Calculated properties

formula & symmetry & system & functional & result \\
\hline
Fe-Ni compound Fe$_{3}$Ni$_{2}$ & C2/m, No. 12 & - & GGA-PBEsol & formation energy from the elements 0.03 eV/atom \\
PbFCl-type SrFCl & - & $\mathrm{Se_{Cl}}$ center, 1-in-8 replacement & r²SCAN & lattice constant a 4.140 Å; cell length c 7.066 Å; doped-site bond distance d$_{avg}$, averaged over the 13 nearest neighbours 3.310 Å; change in cell volume per atom 1.825 % \\
AlIn$_{3}$AsP$_{2}$Sb & Ima2, No. 46 & - & r²SCAN & hole conductivity effective mass (directional harmonic mean) 0.140 m_e; formation energy referenced to the Amm2 phases of In$_{3}$AlP$_{3}$Sb and In$_{3}$AlAs$_{3}$Sb 2.268 meV atom⁻¹ \\
CaBe$_{2}$As$_{2}$ (calcium beryllium arsenide) & P-3m1, No. 164 & (11-20)-oriented surface, 5.7 Å thick & PET-OMat-S+D3(BJ) (machine-learned potential) & surface energy σ 1.01 J/m^2 \\